With MS1, we obtain for LaAlPAs (R3m, #160) a volume of 29 A^3/atom.
With HSE06 hybrid DFT, we obtain for Sr3Ca3GeO8 (C2/m, #12) a theoretical electronic band gap of 3.5 eV.
Calculations on CuSnP2 (I-42d) with MN15-L yield a theoretical electronic band gap of 0.0 eV.
Calculations on BaAgSeF (P4/nmm) with GGA-PBEsol (remark: without LO-TO splitting) yield a maximum zone-center phonon frequency (no LO-TO splitting) of 265 cm^-1.
With PET-OMat-S (machine-learned potential), we obtain for Sc4Mo4Sn3Ge (I4mm, #107) a ΔHf of -0.3 eV per atom.
With PET-OMat-S (machine-learned potential), we obtain for CdHgZnS3 (Cm) a volume of 24 A^3/atom.
Calculations on NiF3 (Pm-3m) with optB88-vdW (remark: without LO-TO splitting) yield a maximum zone-center phonon frequency (no LO-TO splitting) of 575 cm^-1.
Calculations on YZn2Si2 (C2/m) (on the lattice of YAl2Si2) with HSE03 yield a theoretical electronic band gap of 0.0 eV.
Calculations on Ga5P2As3 (Imm2) with OFR2 yield a volume of 21 A^3/atom.
With HSE06 hybrid DFT, we obtain for TaCr2N (Cmmm, #65) (remark: without LO-TO splitting) a maximum zone-center phonon frequency (no LO-TO splitting) of 634 cm^-1.
With rigid-ion Morse (force field), we obtain for ordered Mg0.8Zn0.2O (Immm, #71) (remark: without LO-TO splitting) a maximum zone-center phonon frequency (no LO-TO splitting) of 677 cm^-1.
With SevenNet-0 (machine-learned potential), we obtain for AgFe2IO6 (R3) a K0 of 73 GPa.
With TM, we obtain for La2RhGa (P4/mmm) a DOS within ~0.2 eV of EF of 0.775 states/eV per atom and an average Fermi velocity of 4.119 10⁵ m/s.
Calculations on In2AlBP4 (Amm2, #38) with PET-OMAD-S (machine-learned potential) (remark: without LO-TO splitting) yield a maximum zone-center phonon frequency (no LO-TO splitting) of 608 cm^-1.
Calculations on CsMg4PAs2 (P4/mmm, #123) (at 4.5 GPa) with MACE-MPA-0 (machine-learned potential) (remark: without LO-TO splitting) yield a maximum zone-center phonon frequency (no LO-TO splitting) of 323 cm^-1.
With MACE-MPA-0 (machine-learned potential), we obtain for Gd2Co5IrPt4 (Immm, #71) an isotropic aggregate VS of 2.202 km s⁻¹ and a θD^el of 289.8 K.